First-principles data

Task: estimate the PBEsol on rescaled r2SCAN geometries result for the Cu-C pair (Cu on Mo's site and interstitial C) in Mo (space group Im-3m) (108-site supercell, 3.52 Å apart, sharing 2 host neighbours, C beside 6 Mo) (remark: not checked against measurements; the interaction reaches far, so further shells and periodic images may matter).
Answer: binding energy (positive for attraction) 0.184 eV